r²SCAN+U (on a learned potential's structures, which DFT didn't relax again where its forces were small, with any size correction from that potential's own relaxations) predicts that hexagonal Cs₂NaFeF₆ (R3̄m, no. 166) has a diffusion barrier of fluorine vacancies along the easiest route of 1.123 eV.